Simulation summary

Formula	Space group	Theory	Bulk modulus [GPa]
ScMn₂Ga₅	No. 139	r²SCAN+rVV10	90